Al8 As7 Sb1 (space group F-43m, cubic), F_As defect, an ordered alloy, on the 24g site with 4 Al neighbours at a mean 2.47 Å by DFT-HSE06 => highest stable charge 2 e, lowest stable charge 0.00 e
Mg1 O2 Zn1 (space group Pmc21, orthorhombic), Ce_Zn defect, an ordered alloy by DFT-HSE06 (remark: a further charge may be stable; not checked against measurements) => highest stable charge 2 e, lowest stable charge 0.00 e
Mg1 Se4 Zn3 (space group P-43m, cubic), Al_Zn defect, an ordered alloy by DFT-HSE06 (remark: this method missed its lab check) => highest stable charge 1 e, lowest stable charge 0.00 e
InAlP2 (space group P-4m2), Fe on Al's site by DD-RSH-CAM (remark: this method missed its lab check) => highest stable charge 0.00 e, lowest stable charge -1 e
Mg1 Se2 Zn1 (space group P-4m2, tetragonal), Fe_Mg defect, an ordered alloy by DD-RSH-CAM (remark: this method missed its lab check) => highest stable charge 1 e, lowest stable charge 0.00 e
Al3 In1 P4 (space group P-43m, cubic), Zn_i defect, an ordered alloy by DFT-HSE06 (remark: a lower state may be missing; a further charge may be stable; this method missed its lab check) => highest stable charge 2 e, lowest stable charge 0.00 e
rhombohedral Bi2Se3 (space group R-3m), Na on Bi's site by r2SCAN+rVV10 with HSE06 band edges (remark: this method missed its lab check) => highest stable charge 0.00 e, lowest stable charge -2 e
Ta3N5 (space group Cmcm), Ag on Ta's site, on the 8f site with 6 N neighbours at a mean 2.09 Å by DD-RSH-CAM (remark: a charge may not be stable; a further charge may be stable) => highest stable charge 4 e
Ge4 S3 Se1 (space group P-1, triclinic), C_i defect, an ordered alloy by r2SCAN+rVV10 with HSE06 band edges (remark: a lower state may be missing; a charge may not be stable) => highest stable charge 2 e
Mg1 Se8 Zn7 (space group F-43m, cubic), Si_Mg defect, an ordered alloy by DD-RSH-CAM (remark: a further charge may be stable) => highest stable charge 2 e, lowest stable charge 0.00 e